First-principles data

BEEF-vdW predicts that an Y atom occupying a La lattice site (14-fold site) in La6RhTe2 (P31m, trigonal) (site fraction 1/18) has a density of states within about 0.4 eV of the Fermi level of 1.182 states/eV per atom.

r²SCAN gives Pd3Cu2 (C2/m, monoclinic) a density of states within about 0.4 eV of the Fermi level of 0.845 states/eV per atom.

r²SCAN predicts that Zn substituting for Cu (site 2 of 4) in Ag3Cu4 (I4mm) (12.5% Zn) has a density of states within about 0.4 eV of the Fermi level of 0.283 states/eV per atom.

HSE predicts that a neutral Ru vacancy (next to 4 Al, 1 Ta and 3 Ti) in TiTa2Ru6Al3 (P-3m1) (36-atom cell) has a density of states within about 0.4 eV of the Fermi level of 0.244 states/eV per atom.

HSE predicts that Sr4Ca2Pt3Li3 (P1, triclinic) has a density of states within about 0.4 eV of the Fermi level of 0.483 states/eV per atom and an energy of mixing from Sr2PtLi and Ca2PtLi in the R3m structure of 0.682 meV/atom.

r²SCAN+SOC predicts that a Sn atom occupying an Ir lattice site in Ba2IrO4 (I4/mmm, tetragonal) (site fraction 1/5) has a density of states within about 0.4 eV of the Fermi level of 0.344 states/eV per atom.

HSE predicts that a neutral Mg-on-Pd antisite (site 1 of 3) in Mg2Pd3Sn2 (R3m, rhombohedral) (supercell size: 28 atoms) has a density of states within about 0.4 eV of the Fermi level of 0.326 states/eV per atom.

GGA-PBEsol predicts that NiCu2Al (I4/mmm, tetragonal) has a density of states within about 0.4 eV of the Fermi level of 0.437 states/eV per atom, a shear modulus (Hill average) of 56.92 GPa, a Young's modulus (Hill average) of 153.5 GPa, an elastic constant C11 of 200.4 GPa, an elastic constant C12 of 167.4 GPa and an elastic constant C13 of 141.1 GPa.

BEEF-vdW predicts that neutral interstitial Cu in BaCuSnSb (P21/m, monoclinic) (supercell size: 32 atoms) has a density of states within about 0.4 eV of the Fermi level of 0.404 states/eV per atom.

GGA-PBEsol gives CuTi4InSe8 (I-4m2, tetragonal) a density of states within about 0.4 eV of the Fermi level of 0.600 states/eV per atom, a spin polarisation near the Fermi level of 26.69 % and a largest spin moment on one atom of 0.415 μB.

HSEsol gives Sc18Ni6PtAu11 (P31m, trigonal) a density of states within about 0.4 eV of the Fermi level of 0.530 states/eV per atom.

LDA predicts that Ag7AuAl2Sb (Cm, monoclinic) has a density of states within about 0.4 eV of the Fermi level of 0.300 states/eV per atom.

GGA-PBEsol gives Rb2CoS2 (Ibam, orthorhombic) (remark: not the ground state) a density of states within about 0.4 eV of the Fermi level of 0.597 states/eV per atom, a spin polarisation near the Fermi level of -74.72 % and a largest spin moment on one atom of 2.173 μB.

HSEsol gives BaSrZn2SiSn (P3m1, trigonal) a density of states within about 0.4 eV of the Fermi level of 0.226 states/eV per atom.

HSE gives a Mg atom occupying a Sc lattice site in ScIr3B2 (P6/mmm, hexagonal) (Mg doping level: 25%) (remark: doubtful: the cells may differ in a second way, such as a distortion that only some of them made, so their differences needn't come from the stated change) a density of states within about 0.4 eV of the Fermi level of 0.111 states/eV per atom.

GGA-PBEsol gives neutral interstitial La in La12Y3Sc (P4/mmm, tetragonal) (supercell size: 32 atoms) a density of states within about 0.4 eV of the Fermi level of 1.410 states/eV per atom.

HSE gives a neutral Hf vacancy (next to 12 Al, 1 Hf and 3 Sc) in ScHf3Al8 (P3m1) (36-atom cell) a density of states within about 0.4 eV of the Fermi level of 0.293 states/eV per atom.

r²SCAN gives Ni2In3Bi (Fmm2, orthorhombic) a density of states within about 0.4 eV of the Fermi level of 0.476 states/eV per atom.

HSE gives a neutral missing C atom (site 2 of 3) in Ge4Si5C3 (P3m1, trigonal) (supercell size: 36 atoms) a density of states within about 0.4 eV of the Fermi level of 0.190 states/eV per atom.

As measured, Mn3AgN (Pm-3m) has an ordered moment of 3.1 μB (for Mn). GGA-PBEsol gives Mn3AgN (P-4m2, tetragonal) a density of states within about 0.4 eV of the Fermi level of 0.827 states/eV per atom and a largest spin moment on one atom of 2.645 μB.

r²SCAN+SOC gives Al substituting for Ge (5-fold site) in LaCuNiGe2 (Cmme) (1 in 12) a density of states within about 0.4 eV of the Fermi level of 0.431 states/eV per atom.

TM predicts that a Nb atom occupying a Ta lattice site in Cu3Au-type TaIr3 (site fraction 1/8) has a density of states within about 0.4 eV of the Fermi level of 0.393 states/eV per atom.

LDA predicts that L21 TiCu2Al has a density of states within about 0.4 eV of the Fermi level of 0.474 states/eV per atom.

optB88-vdW gives WTiMo2S8 (P3m1) a density of states within about 0.4 eV of the Fermi level of 0.143 states/eV per atom.